GeNiPd [P2_1/m] | MACE-MPA-0 (machine-learned potential) | volume: 14.0 Å³/atom